Relaxed structures from a DFT study of these cases:
- HfCl4 adsorbed on a full inhibitor layer of 1,2-ethanedithiol (bound by ethanedithiol → C2H5S2* + ½ H2; 3.2 per nm²) on bare Ru(0001)
- the reaction [C2H4S2]H* + HfCl4 → [C2H4S2]HfCl3* + HCl at a full inhibitor layer of 1,2-ethanedithiol (bound by ethanedithiol → C2H5S2* + ½ H2; 3.2 per nm²) on bare Ru(0001)
- the reaction HfCl4 → HfCl3* + Cl* at a full inhibitor layer of 1,2-ethanedithiol (bound by ethanedithiol → C2H5S2* + ½ H2; 3.2 per nm²) on bare Ru(0001)
- HfCl4 adsorbed on a full inhibitor layer of 1,2-ethanedithiol (bound by ethanedithiol → C2H5S2* + ½ H2; 3.2 per nm²), less one molecule per cell, on bare Ru(0001)
- the reaction HfCl4 → HfCl3* + Cl* at a full inhibitor layer of 1,2-ethanedithiol (bound by ethanedithiol → C2H5S2* + ½ H2; 3.2 per nm²), less one molecule per cell, on bare Ru(0001)

They can include metastable forms and reference structures, such as a clean host or a free molecule. Learned potentials proposed many of the starting structures, and made any amorphous part.

A slab (C10Cl4H25HfRu100S10), relaxed in r2SCAN+rVV10 with the first 50 atoms held:
150
Lattice="13.485 0 0 -6.7425 11.6784 0 0 0 27.5" pbc="T T F"
Ru 0 1.557 6
Ru 2.697 1.557 6
Ru 5.394 1.557 6
Ru 8.091 1.557 6
Ru 10.788 1.557 6
Ru -1.349 3.893 6
Ru 1.348 3.893 6
Ru 4.045 3.893 6
Ru 6.742 3.893 6
Ru 9.439 3.893 6
Ru -2.697 6.229 6
Ru 0 6.229 6
Ru 2.697 6.229 6
Ru 5.394 6.229 6
Ru 8.091 6.229 6
Ru -4.046 8.564 6
Ru -1.349 8.564 6
Ru 1.348 8.564 6
Ru 4.045 8.564 6
Ru 6.742 8.564 6
Ru -5.394 10.9 6
Ru -2.697 10.9 6
Ru 0 10.9 6
Ru 2.697 10.9 6
Ru 5.394 10.9 6
Ru 1.348 0.779 8.126
Ru 4.045 0.779 8.126
Ru 6.742 0.779 8.126
Ru 9.439 0.779 8.126
Ru 12.136 0.779 8.126
Ru 0 3.114 8.126
Ru 2.697 3.114 8.126
Ru 5.394 3.114 8.126
Ru 8.091 3.114 8.126
Ru 10.788 3.114 8.126
Ru -1.349 5.45 8.126
Ru 1.348 5.45 8.126
Ru 4.045 5.45 8.126
Ru 6.742 5.45 8.126
Ru 9.439 5.45 8.126
Ru -2.697 7.786 8.126
Ru 0 7.786 8.126
Ru 2.697 7.786 8.126
Ru 5.394 7.786 8.126
Ru 8.091 7.786 8.126
Ru -4.046 10.121 8.126
Ru -1.349 10.121 8.126
Ru 1.348 10.121 8.126
Ru 4.045 10.121 8.126
Ru 6.742 10.121 8.126
Ru 10.788 1.548 10.224
Ru 0.011 1.557 10.238
Ru 2.696 1.558 10.245
Ru -1.356 3.891 10.244
Ru 1.341 3.894 10.237
Ru -2.709 6.232 10.249
Ru -0.006 6.221 10.236
Ru 2.696 6.214 10.223
Ru -4.045 8.556 10.247
Ru -1.357 8.558 10.225
Ru 1.345 8.568 10.231
Ru 4.045 8.557 10.235
Ru 6.748 8.562 10.226
Ru 2.691 10.909 10.243
Ru 5.406 10.894 10.242
Ru 5.397 1.561 10.259
Ru 8.092 1.55 10.26
Ru 4.063 3.885 10.258
Ru 6.744 3.894 10.275
Ru 9.434 3.887 10.258
Ru 5.393 6.218 10.255
Ru 8.08 6.221 10.263
Ru -5.395 10.902 10.253
Ru -2.693 10.91 10.255
Ru 0.001 10.903 10.252
Ru 1.359 0.749 12.337
Ru 4.092 0.805 12.338
Ru 6.733 0.774 12.336
Ru 9.47 0.79 12.314
Ru 12.168 0.756 12.289
Ru 0.009 3.132 12.314
Ru 5.452 3.1 12.338
Ru 8.09 3.109 12.33
Ru 10.802 3.1 12.286
Ru -1.363 5.443 12.33
Ru 1.324 5.466 12.29
Ru 9.445 5.457 12.328
Ru -2.691 7.806 12.312
Ru -0.012 7.785 12.284
Ru 2.683 7.797 12.267
Ru 5.417 7.796 12.288
Ru 8.097 7.777 12.309
Ru -4.038 10.131 12.312
Ru -1.335 10.123 12.294
Ru 1.365 10.137 12.326
Ru 4.029 10.117 12.308
Ru 6.723 10.128 12.306
Ru 2.645 3.105 12.373
Ru 6.715 5.45 12.371
Ru 4.025 5.486 12.358
H 4.031 3.872 13.246
S 2.57 6.256 14.022
S 6.751 8.5 14.046
S 10.904 1.414 14.057
S -1.317 8.46 14.06
S -2.745 5.452 14.239
S 2.685 10.078 14.223
S -4.564 11.316 14.227
S 5.42 1.235 14.299
S 1.216 3.204 14.26
S 6.287 5.235 14.725
Cl 8.35 2.927 14.846
H -5.532 10.749 15.008
H 1.118 2.171 15.149
H 10.679 4.393 15.097
H 2.685 8.992 15.052
H -1.776 10.701 15.138
H 4.606 6.892 15.206
H -3.807 7.333 15.246
H 0.084 5.034 15.273
H 8.47 0.265 15.364
C 4.699 0.013 15.508
C 1.008 4.53 15.559
C -2.935 6.756 15.558
C 2.609 11.342 15.574
C 3.214 0.167 15.688
C 10.585 0.518 15.666
C 2.152 5.506 15.668
C 5.551 6.616 15.677
C -1.725 7.639 15.694
C 6.456 7.82 15.748
H 2.949 1.199 15.917
H 4.747 11.621 15.872
H 3.064 5.037 16.03
H -0.83 7.096 16.002
H 7.429 7.585 16.183
Hf 6.475 3.269 16.336
H 1.878 6.332 16.33
H 5.98 8.623 16.319
H 10.445 1.288 16.428
H -1.914 8.447 16.405
H 5.197 0.201 16.46
H 0.875 3.99 16.5
H -3.156 6.209 16.48
H 2.447 10.778 16.497
H -3.873 11.199 16.5
H 5.363 6.233 16.684
Cl 4.211 3.203 17.106
Cl 7.177 1.327 17.573
Cl 7.396 4.733 17.945

A slab (C10Cl4H25HfRu100S10), relaxed in r2SCAN+rVV10 with the first 50 atoms held:
150
Lattice="13.485 0 0 -6.7425 11.6784 0 0 0 27.5" pbc="T T F"
Ru 0 1.557 6
Ru 2.697 1.557 6
Ru 5.394 1.557 6
Ru 8.091 1.557 6
Ru 10.788 1.557 6
Ru -1.349 3.893 6
Ru 1.348 3.893 6
Ru 4.045 3.893 6
Ru 6.742 3.893 6
Ru 9.439 3.893 6
Ru -2.697 6.229 6
Ru 0 6.229 6
Ru 2.697 6.229 6
Ru 5.394 6.229 6
Ru 8.091 6.229 6
Ru -4.046 8.564 6
Ru -1.349 8.564 6
Ru 1.348 8.564 6
Ru 4.045 8.564 6
Ru 6.742 8.564 6
Ru -5.394 10.9 6
Ru -2.697 10.9 6
Ru 0 10.9 6
Ru 2.697 10.9 6
Ru 5.394 10.9 6
Ru 1.348 0.779 8.126
Ru 4.045 0.779 8.126
Ru 6.742 0.779 8.126
Ru 9.439 0.779 8.126
Ru 12.136 0.779 8.126
Ru 0 3.114 8.126
Ru 2.697 3.114 8.126
Ru 5.394 3.114 8.126
Ru 8.091 3.114 8.126
Ru 10.788 3.114 8.126
Ru -1.349 5.45 8.126
Ru 1.348 5.45 8.126
Ru 4.045 5.45 8.126
Ru 6.742 5.45 8.126
Ru 9.439 5.45 8.126
Ru -2.697 7.786 8.126
Ru 0 7.786 8.126
Ru 2.697 7.786 8.126
Ru 5.394 7.786 8.126
Ru 8.091 7.786 8.126
Ru -4.046 10.121 8.126
Ru -1.349 10.121 8.126
Ru 1.348 10.121 8.126
Ru 4.045 10.121 8.126
Ru 6.742 10.121 8.126
Ru 0.008 1.56 10.24
Ru 2.689 1.562 10.235
Ru 5.398 1.558 10.226
Ru 10.788 1.55 10.225
Ru -1.354 3.893 10.246
Ru 1.344 3.898 10.237
Ru -2.709 6.233 10.25
Ru -0.003 6.222 10.239
Ru 2.696 6.222 10.206
Ru -1.354 8.555 10.226
Ru 1.349 8.566 10.237
Ru 4.047 8.553 10.242
Ru 6.744 8.562 10.227
Ru -5.391 10.906 10.248
Ru -2.694 10.901 10.244
Ru 2.692 10.909 10.245
Ru 5.403 10.9 10.24
Ru 8.095 1.558 10.257
Ru 4.063 3.886 10.273
Ru 6.74 3.893 10.302
Ru 9.431 3.89 10.262
Ru 5.399 6.214 10.279
Ru 8.074 6.217 10.267
Ru -4.049 8.555 10.254
Ru 0.004 10.904 10.25
Ru 1.362 0.758 12.333
Ru 4.078 0.799 12.298
Ru 6.748 0.766 12.317
Ru 9.467 0.792 12.318
Ru 12.167 0.763 12.29
Ru 0.019 3.137 12.316
Ru 2.666 3.123 12.329
Ru 5.394 3.09 12.344
Ru 8.106 3.112 12.337
Ru 10.802 3.104 12.288
Ru -1.356 5.448 12.329
Ru 1.341 5.467 12.29
Ru 9.448 5.46 12.33
Ru -2.687 7.81 12.314
Ru -0.009 7.786 12.293
Ru 2.69 7.786 12.282
Ru 5.419 7.81 12.295
Ru 8.095 7.784 12.31
Ru -4.031 10.138 12.314
Ru -1.335 10.125 12.291
Ru 1.369 10.136 12.327
Ru 4.031 10.116 12.312
Ru 6.729 10.146 12.297
Ru 4.026 5.436 12.372
Ru 6.764 5.448 12.446
H 5.266 4.626 13.334
S 2.609 6.229 14.026
S 6.732 8.603 14.014
S 10.901 1.419 14.059
S -1.324 8.486 14.065
S 5.395 1.295 14.152
S -2.737 5.467 14.24
S 2.684 10.083 14.23
S -4.513 11.376 14.232
S 1.247 3.238 14.258
Cl 8.354 2.894 14.9
S 6.938 5.552 14.976
H -5.471 10.834 15.045
H 1.087 2.21 15.148
H 10.694 4.406 15.098
H 2.679 8.995 15.057
H 0.033 5.053 15.21
H 4.853 6.702 15.25
H -3.831 7.323 15.257
H -1.701 10.865 15.251
H 8.468 0.266 15.39
C 4.737 0.203 15.51
C 0.955 4.571 15.539
C -2.943 6.767 15.562
C 2.612 11.344 15.59
C 3.248 0.335 15.673
C 10.587 0.524 15.671
C 2.073 5.572 15.68
C -1.747 7.67 15.698
H 2.966 1.378 15.823
C 5.806 6.743 15.784
C 6.361 8.147 15.762
H 4.751 11.629 15.873
H -0.848 7.142 16.023
H 2.961 5.15 16.146
H 5.627 8.873 16.123
H 1.734 6.437 16.256
H 7.287 8.235 16.336
H 5.234 0.522 16.43
H 10.452 1.295 16.433
H -1.958 8.481 16.4
H 0.791 4.036 16.479
H -3.152 6.216 16.484
H 2.464 10.776 16.512
H -3.839 11.42 16.525
Hf 6.921 3.668 16.657
H 5.653 6.422 16.819
Cl 4.595 3.577 17.055
Cl 7.379 1.58 17.759
Cl 7.903 5.03 18.293

A slab (C10Cl4H25HfRu100S10), relaxed in r2SCAN+rVV10 with the first 50 atoms held:
150
Lattice="13.485 0 0 -6.7425 11.6784 0 0 0 27.5" pbc="T T F"
Ru 0 1.557 6
Ru 2.697 1.557 6
Ru 5.394 1.557 6
Ru 8.091 1.557 6
Ru 10.788 1.557 6
Ru -1.349 3.893 6
Ru 1.348 3.893 6
Ru 4.045 3.893 6
Ru 6.742 3.893 6
Ru 9.439 3.893 6
Ru -2.697 6.229 6
Ru 0 6.229 6
Ru 2.697 6.229 6
Ru 5.394 6.229 6
Ru 8.091 6.229 6
Ru -4.046 8.564 6
Ru -1.349 8.564 6
Ru 1.348 8.564 6
Ru 4.045 8.564 6
Ru 6.742 8.564 6
Ru -5.394 10.9 6
Ru -2.697 10.9 6
Ru 0 10.9 6
Ru 2.697 10.9 6
Ru 5.394 10.9 6
Ru 1.348 0.779 8.126
Ru 4.045 0.779 8.126
Ru 6.742 0.779 8.126
Ru 9.439 0.779 8.126
Ru 12.136 0.779 8.126
Ru 0 3.114 8.126
Ru 2.697 3.114 8.126
Ru 5.394 3.114 8.126
Ru 8.091 3.114 8.126
Ru 10.788 3.114 8.126
Ru -1.349 5.45 8.126
Ru 1.348 5.45 8.126
Ru 4.045 5.45 8.126
Ru 6.742 5.45 8.126
Ru 9.439 5.45 8.126
Ru -2.697 7.786 8.126
Ru 0 7.786 8.126
Ru 2.697 7.786 8.126
Ru 5.394 7.786 8.126
Ru 8.091 7.786 8.126
Ru -4.046 10.121 8.126
Ru -1.349 10.121 8.126
Ru 1.348 10.121 8.126
Ru 4.045 10.121 8.126
Ru 6.742 10.121 8.126
Ru 10.788 1.546 10.238
Ru 2.681 1.561 10.226
Ru 5.397 1.557 10.234
Ru 8.092 1.557 10.247
Ru 1.345 3.897 10.234
Ru 9.428 3.891 10.246
Ru -2.702 6.232 10.246
Ru -0.004 6.221 10.236
Ru 2.698 6.223 10.228
Ru -1.351 8.556 10.224
Ru 1.353 8.559 10.243
Ru 4.039 8.553 10.25
Ru 6.746 8.562 10.233
Ru -2.696 10.9 10.243
Ru -0.002 1.563 10.261
Ru -1.344 3.888 10.264
Ru 4.056 3.888 10.251
Ru 6.745 3.887 10.261
Ru 5.398 6.221 10.254
Ru 8.081 6.23 10.257
Ru -4.047 8.557 10.258
Ru -5.398 10.902 10.262
Ru 0 10.906 10.253
Ru 2.69 10.908 10.251
Ru 5.402 10.904 10.262
Ru 1.359 0.772 12.341
Ru 4.065 0.803 12.298
Ru 6.752 0.779 12.331
Ru 9.438 0.809 12.336
Ru 12.138 0.777 12.331
Ru 2.695 3.109 12.26
Ru 5.397 3.12 12.317
Ru 8.097 3.126 12.28
Ru 10.777 3.119 12.291
Ru -1.349 5.448 12.331
Ru 1.359 5.45 12.285
Ru 4.042 5.429 12.321
Ru 9.445 5.451 12.328
Ru -2.683 7.812 12.316
Ru 0 7.781 12.297
Ru 2.696 7.766 12.298
Ru 5.407 7.786 12.299
Ru 8.094 7.778 12.322
Ru -4.033 10.14 12.323
Ru -1.336 10.125 12.294
Ru 1.359 10.13 12.325
Ru 4.027 10.117 12.323
Ru 6.722 10.133 12.318
Ru 0.048 3.132 12.364
Ru 6.746 5.418 12.375
S 5.376 1.396 14.124
S 10.801 1.436 14.116
S 2.655 5.999 14.107
S -1.312 8.503 14.063
S 6.735 8.489 14.051
S -2.742 5.488 14.23
S 2.655 10.021 14.22
S -4.534 11.4 14.231
S 0.456 3.011 14.673
S 6.942 5.211 14.726
H 6.155 4.155 15.046
H 10.698 4.442 15.11
H 2.632 8.936 15.052
H -5.491 10.883 15.062
H -0.761 2.783 15.245
H 0.12 5.353 15.223
H 4.93 6.441 15.233
H -3.839 7.367 15.199
H 8.424 0.218 15.345
H -1.737 11.021 15.318
C 4.679 0.366 15.52
C -2.965 6.805 15.536
C 3.181 0.473 15.642
H 2.893 4.12 15.611
C 0.757 4.565 15.632
C 2.215 4.979 15.616
C 2.551 11.282 15.584
C 10.544 0.431 15.68
H 2.848 1.513 15.7
C 5.915 6.401 15.704
C -1.777 7.713 15.697
C 6.531 7.775 15.758
H 4.7 11.502 15.803
H -0.888 7.196 16.063
H 7.516 7.777 16.231
H 5.871 8.46 16.297
H 5.146 0.732 16.439
H -2.019 8.535 16.375
H 10.471 1.151 16.498
H 2.439 5.603 16.484
H -3.191 6.267 16.461
H 2.368 10.712 16.5
H -3.91 11.615 16.53
H 0.445 4.326 16.653
H 5.842 5.98 16.711
Cl 7.542 2.366 17.109
Cl 11.075 3.674 17.714
Hf 8.872 3.693 18.452
Cl 8.11 5.878 18.578
Cl 8.833 2.805 20.58

A slab (C10Cl4H25HfRu100S10), relaxed in r2SCAN+rVV10 with the first 50 atoms held:
150
Lattice="13.485 0 0 -6.7425 11.6784 0 0 0 27.5" pbc="T T F"
Ru 0 1.557 6
Ru 2.697 1.557 6
Ru 5.394 1.557 6
Ru 8.091 1.557 6
Ru 10.788 1.557 6
Ru -1.349 3.893 6
Ru 1.348 3.893 6
Ru 4.045 3.893 6
Ru 6.742 3.893 6
Ru 9.439 3.893 6
Ru -2.697 6.229 6
Ru 0 6.229 6
Ru 2.697 6.229 6
Ru 5.394 6.229 6
Ru 8.091 6.229 6
Ru -4.046 8.564 6
Ru -1.349 8.564 6
Ru 1.348 8.564 6
Ru 4.045 8.564 6
Ru 6.742 8.564 6
Ru -5.394 10.9 6
Ru -2.697 10.9 6
Ru 0 10.9 6
Ru 2.697 10.9 6
Ru 5.394 10.9 6
Ru 1.348 0.779 8.126
Ru 4.045 0.779 8.126
Ru 6.742 0.779 8.126
Ru 9.439 0.779 8.126
Ru 12.136 0.779 8.126
Ru 0 3.114 8.126
Ru 2.697 3.114 8.126
Ru 5.394 3.114 8.126
Ru 8.091 3.114 8.126
Ru 10.788 3.114 8.126
Ru -1.349 5.45 8.126
Ru 1.348 5.45 8.126
Ru 4.045 5.45 8.126
Ru 6.742 5.45 8.126
Ru 9.439 5.45 8.126
Ru -2.697 7.786 8.126
Ru 0 7.786 8.126
Ru 2.697 7.786 8.126
Ru 5.394 7.786 8.126
Ru 8.091 7.786 8.126
Ru -4.046 10.121 8.126
Ru -1.349 10.121 8.126
Ru 1.348 10.121 8.126
Ru 4.045 10.121 8.126
Ru 6.742 10.121 8.126
Ru 0.008 1.559 10.239
Ru 2.691 1.562 10.235
Ru 5.398 1.559 10.225
Ru 10.788 1.55 10.224
Ru -1.354 3.893 10.246
Ru 1.344 3.899 10.238
Ru -0.002 6.222 10.239
Ru 2.696 6.221 10.206
Ru -1.354 8.555 10.226
Ru 1.348 8.566 10.237
Ru 4.047 8.552 10.242
Ru 6.744 8.562 10.227
Ru -5.391 10.906 10.248
Ru -2.694 10.901 10.243
Ru 0.004 10.904 10.25
Ru 2.693 10.908 10.245
Ru 5.403 10.9 10.24
Ru 8.095 1.558 10.257
Ru 4.063 3.887 10.274
Ru 6.74 3.893 10.301
Ru 9.432 3.891 10.262
Ru -2.708 6.234 10.25
Ru 5.399 6.214 10.279
Ru 8.075 6.217 10.268
Ru -4.049 8.555 10.254
Ru 1.362 0.757 12.333
Ru 4.079 0.798 12.298
Ru 6.748 0.767 12.316
Ru 9.467 0.792 12.317
Ru 12.168 0.762 12.29
Ru 0.02 3.136 12.315
Ru 2.665 3.122 12.328
Ru 5.395 3.091 12.344
Ru 8.106 3.112 12.337
Ru 10.802 3.104 12.288
Ru -1.356 5.447 12.329
Ru 1.341 5.467 12.291
Ru 9.449 5.46 12.331
Ru -2.687 7.81 12.315
Ru -0.008 7.786 12.294
Ru 2.691 7.786 12.281
Ru 5.419 7.808 12.295
Ru 8.095 7.783 12.311
Ru -4.03 10.139 12.314
Ru -1.335 10.125 12.291
Ru 1.37 10.136 12.327
Ru 4.032 10.116 12.312
Ru 6.729 10.146 12.297
Ru 4.026 5.437 12.373
Ru 6.765 5.447 12.444
H 5.255 4.619 13.338
S 2.609 6.227 14.028
S 6.734 8.602 14.015
S 10.901 1.418 14.058
S -1.324 8.485 14.066
S 5.393 1.294 14.151
S -2.736 5.465 14.241
S 2.684 10.082 14.23
S -4.51 11.378 14.233
S 1.248 3.232 14.255
Cl 8.352 2.895 14.901
S 6.927 5.547 14.975
H -5.468 10.839 15.048
H 1.087 2.201 15.14
H 10.693 4.402 15.095
H 2.674 8.994 15.056
H 0.048 5.055 15.21
H 4.847 6.707 15.24
H -3.827 7.319 15.266
H -1.699 10.865 15.257
H 8.467 0.266 15.389
C 4.74 0.205 15.513
C 0.963 4.562 15.539
C -2.937 6.761 15.565
C 2.611 11.345 15.588
C 3.251 0.338 15.676
C 10.586 0.525 15.671
C 2.094 5.548 15.681
C -1.74 7.663 15.698
H 2.971 1.383 15.823
C 5.798 6.743 15.778
C 6.36 8.144 15.761
H 4.749 11.629 15.873
H -0.84 7.134 16.017
H 2.984 5.109 16.126
H 5.628 8.873 16.123
H 1.774 6.407 16.279
H 7.285 8.227 16.336
H 5.236 0.527 16.431
H 10.45 1.295 16.433
H -1.947 8.472 16.404
H 0.793 4.027 16.478
H -3.141 6.209 16.486
H 2.462 10.777 16.511
H -3.838 11.427 16.529
Hf 6.94 3.68 16.671
H 5.637 6.422 16.812
Cl 4.619 3.579 17.092
Cl 7.405 1.591 17.767
Cl 7.934 5.051 18.293

A slab (C10Cl4H25HfRu100S10), relaxed in r2SCAN+rVV10 with the first 50 atoms held:
150
Lattice="13.485 0 0 -6.7425 11.6784 0 0 0 27.5" pbc="T T F"
Ru 0 1.557 6
Ru 2.697 1.557 6
Ru 5.394 1.557 6
Ru 8.091 1.557 6
Ru 10.788 1.557 6
Ru -1.349 3.893 6
Ru 1.348 3.893 6
Ru 4.045 3.893 6
Ru 6.742 3.893 6
Ru 9.439 3.893 6
Ru -2.697 6.229 6
Ru 0 6.229 6
Ru 2.697 6.229 6
Ru 5.394 6.229 6
Ru 8.091 6.229 6
Ru -4.046 8.564 6
Ru -1.349 8.564 6
Ru 1.348 8.564 6
Ru 4.045 8.564 6
Ru 6.742 8.564 6
Ru -5.394 10.9 6
Ru -2.697 10.9 6
Ru 0 10.9 6
Ru 2.697 10.9 6
Ru 5.394 10.9 6
Ru 1.348 0.779 8.126
Ru 4.045 0.779 8.126
Ru 6.742 0.779 8.126
Ru 9.439 0.779 8.126
Ru 12.136 0.779 8.126
Ru 0 3.114 8.126
Ru 2.697 3.114 8.126
Ru 5.394 3.114 8.126
Ru 8.091 3.114 8.126
Ru 10.788 3.114 8.126
Ru -1.349 5.45 8.126
Ru 1.348 5.45 8.126
Ru 4.045 5.45 8.126
Ru 6.742 5.45 8.126
Ru 9.439 5.45 8.126
Ru -2.697 7.786 8.126
Ru 0 7.786 8.126
Ru 2.697 7.786 8.126
Ru 5.394 7.786 8.126
Ru 8.091 7.786 8.126
Ru -4.046 10.121 8.126
Ru -1.349 10.121 8.126
Ru 1.348 10.121 8.126
Ru 4.045 10.121 8.126
Ru 6.742 10.121 8.126
Ru -0.007 1.569 10.248
Ru 2.695 1.575 10.212
Ru 5.404 1.554 10.21
Ru 8.091 1.561 10.233
Ru 10.789 1.551 10.247
Ru 1.354 3.888 10.207
Ru 4.048 3.881 10.249
Ru 9.426 3.887 10.237
Ru -0.011 6.238 10.246
Ru 2.688 6.228 10.226
Ru 5.389 6.226 10.215
Ru 6.741 8.56 10.226
Ru -5.39 10.904 10.24
Ru -2.692 10.901 10.224
Ru -0.004 10.886 10.246
Ru 2.691 10.903 10.249
Ru 5.407 10.914 10.242
Ru -1.336 3.894 10.253
Ru 6.741 3.893 10.296
Ru -2.68 6.247 10.257
Ru 8.082 6.232 10.252
Ru -1.336 8.548 10.265
Ru 4.063 8.547 10.257
Ru -4.042 8.564 10.266
Ru 1.329 8.56 10.269
Ru 1.366 0.775 12.302
Ru 4.068 0.792 12.284
Ru 6.787 0.762 12.301
Ru 9.459 0.806 12.345
Ru 12.136 0.788 12.319
Ru 2.666 3.123 12.278
Ru 8.081 3.125 12.315
Ru 10.78 3.155 12.28
Ru -1.378 5.447 12.303
Ru 4.022 5.444 12.324
Ru 9.427 5.431 12.284
Ru 1.353 5.461 12.267
Ru 2.71 7.739 12.272
Ru 8.096 7.781 12.314
Ru -1.342 10.068 12.312
Ru 4.057 10.122 12.3
Ru -4.018 10.159 12.307
Ru 1.396 10.162 12.337
Ru 6.727 10.175 12.287
Ru 0.057 3.126 12.353
Ru 6.782 5.426 12.356
Ru -2.742 7.794 12.365
Ru 5.388 7.767 12.443
Ru 5.419 3.093 12.452
Ru 0.001 7.783 12.664
H 3.954 3.864 13.315
S 6.756 8.738 14.036
S 5.428 1.347 14.069
S 10.832 1.306 14.178
S 5.239 6.135 14.178
S 1.337 6.61 14.234
S 2.77 9.941 14.201
S -4.5 11.522 14.232
Cl -2.724 4.72 14.275
S -0.427 9.397 14.352
S -3.485 7.786 14.613
S 0.279 2.927 14.697
Hf 6.664 3.991 14.905
H 2.517 8.786 14.88
H -3.653 9.09 14.935
H -5.472 11.035 15.068
H 2.318 4.055 15.157
H -0.889 3.333 15.259
H -1.589 6.658 15.325
H 2.841 1.797 15.515
H -1.786 11.25 15.53
C 4.636 0.61 15.575
C 3.141 0.752 15.598
C 1.327 4.121 15.612
H 3.981 7.613 15.572
C 10.79 0.202 15.674
C 0.844 5.551 15.694
C 5.007 7.262 15.683
C 6.007 8.381 15.729
C 2.827 11.01 15.701
H 4.977 11.309 15.672
H 1.908 11.595 15.71
H -0.238 5.595 15.813
C -2.102 7.507 15.76
C -1.187 8.681 15.891
Cl 8.047 2.341 15.953
H 5.557 9.329 16.03
Cl 7.845 5.634 16.197
H 5.08 1.114 16.435
H 6.861 8.142 16.361
H -1.674 9.511 16.411
H 2.736 0.337 16.527
H 10.777 0.892 16.521
Cl 4.804 3.779 16.463
H 5.093 6.59 16.537
H -0.305 8.403 16.48
H 2.839 10.317 16.547
H 1.398 3.709 16.623
H 1.313 6.039 16.553
H -2.531 7.212 16.723

A slab (C10Cl4H25HfRu100S10), relaxed in r2SCAN+rVV10 with the first 50 atoms held:
150
Lattice="13.485 0 0 -6.7425 11.6784 0 0 0 27.5" pbc="T T F"
Ru 0 1.557 6
Ru 2.697 1.557 6
Ru 5.394 1.557 6
Ru 8.091 1.557 6
Ru 10.788 1.557 6
Ru -1.349 3.893 6
Ru 1.348 3.893 6
Ru 4.045 3.893 6
Ru 6.742 3.893 6
Ru 9.439 3.893 6
Ru -2.697 6.229 6
Ru 0 6.229 6
Ru 2.697 6.229 6
Ru 5.394 6.229 6
Ru 8.091 6.229 6
Ru -4.046 8.564 6
Ru -1.349 8.564 6
Ru 1.348 8.564 6
Ru 4.045 8.564 6
Ru 6.742 8.564 6
Ru -5.394 10.9 6
Ru -2.697 10.9 6
Ru 0 10.9 6
Ru 2.697 10.9 6
Ru 5.394 10.9 6
Ru 1.348 0.779 8.126
Ru 4.045 0.779 8.126
Ru 6.742 0.779 8.126
Ru 9.439 0.779 8.126
Ru 12.136 0.779 8.126
Ru 0 3.114 8.126
Ru 2.697 3.114 8.126
Ru 5.394 3.114 8.126
Ru 8.091 3.114 8.126
Ru 10.788 3.114 8.126
Ru -1.349 5.45 8.126
Ru 1.348 5.45 8.126
Ru 4.045 5.45 8.126
Ru 6.742 5.45 8.126
Ru 9.439 5.45 8.126
Ru -2.697 7.786 8.126
Ru 0 7.786 8.126
Ru 2.697 7.786 8.126
Ru 5.394 7.786 8.126
Ru 8.091 7.786 8.126
Ru -4.046 10.121 8.126
Ru -1.349 10.121 8.126
Ru 1.348 10.121 8.126
Ru 4.045 10.121 8.126
Ru 6.742 10.121 8.126
Ru 10.787 1.546 10.224
Ru 0.013 1.554 10.238
Ru 2.692 1.562 10.24
Ru -1.353 3.887 10.238
Ru 1.349 3.885 10.231
Ru -2.707 6.232 10.244
Ru 0.001 6.218 10.225
Ru 2.7 6.217 10.216
Ru 8.089 6.218 10.249
Ru 4.045 8.548 10.236
Ru -4.041 8.555 10.239
Ru -1.353 8.559 10.222
Ru 1.352 8.574 10.231
Ru 6.75 8.558 10.224
Ru -5.394 10.904 10.249
Ru -2.694 10.903 10.248
Ru 2.694 10.91 10.245
Ru 5.404 10.891 10.238
Ru 5.401 1.571 10.258
Ru 8.087 1.554 10.279
Ru 4.052 3.905 10.274
Ru 6.731 3.88 10.282
Ru 9.437 3.884 10.256
Ru 5.378 6.206 10.27
Ru 0.001 10.911 10.258
Ru 12.171 0.75 12.286
Ru 1.358 0.758 12.342
Ru 4.07 0.801 12.316
Ru 9.472 0.791 12.322
Ru 0.017 3.127 12.31
Ru 10.811 3.102 12.283
Ru -1.348 5.447 12.312
Ru 1.32 5.446 12.267
Ru 6.729 5.451 12.337
Ru 9.451 5.459 12.325
Ru -2.689 7.804 12.311
Ru 0.003 7.778 12.272
Ru 2.689 7.804 12.276
Ru 5.429 7.816 12.287
Ru 8.104 7.772 12.301
Ru -4.048 10.127 12.304
Ru -1.334 10.118 12.288
Ru 1.373 10.139 12.329
Ru 4.034 10.114 12.312
Ru 6.723 10.122 12.29
Ru 6.724 0.779 12.37
Ru 2.689 3.111 12.357
Ru 5.428 3.113 12.362
Ru 8.111 3.12 12.37
Ru 4.064 5.426 12.581
S 2.413 6.296 13.996
S -1.293 8.456 14.039
S 10.924 1.415 14.055
S 6.788 8.461 14.064
S -2.697 5.503 14.216
S 2.69 10.101 14.233
S -4.662 11.24 14.224
S 5.229 0.983 14.297
S 1.208 3.256 14.25
S 5.541 5.288 14.362
Cl 8.575 3.23 14.836
H -5.67 10.645 14.924
H 1.03 2.225 15.142
H 10.791 4.45 15.085
H 4.434 7.281 15.15
H 2.677 9.019 15.069
H -1.859 10.436 15.12
H 3.176 3.124 15.232
H -3.781 7.367 15.23
Hf 6.281 3.055 15.341
H -0.116 4.955 15.268
H 8.485 0.299 15.374
C 5.276 6.71 15.541
C -2.91 6.79 15.547
C -2.139 11.406 15.519
C 0.861 4.579 15.568
C 2.621 11.369 15.581
C 10.604 0.535 15.671
C 1.86 5.705 15.675
C 6.484 7.59 15.674
C -1.704 7.675 15.691
C -3.618 11.49 15.75
H 7.382 7.024 15.921
H 4.762 11.634 15.883
H -0.816 7.135 16.02
H 1.39 6.582 16.129
H 2.816 0.75 16.209
H 2.749 5.449 16.247
H 10.467 1.313 16.426
Cl 3.762 3.126 16.447
H 6.319 8.364 16.429
H -1.899 8.498 16.384
H -3.932 10.665 16.396
H -1.6 11.609 16.444
H 0.788 4.026 16.508
H -3.137 6.232 16.46
H 5.034 6.243 16.496
H 2.451 10.81 16.505
Cl 6.818 1.401 17.101
Cl 6.704 4.564 17.274
